| compound | symmetry | system | method | ⟨dNN⟩ [Å] | geometric slab thickness excluding atomic radii [Å] | shortest interatomic contact [Å] |
|---|---|---|---|---|---|---|
| rhombohedral Mg-Ir-Zn compound MgIr2Zn6 | R-3m | (11-20) facet, 7.3 Å film | r²SCAN | 2.495 | 6.117 | 2.413 |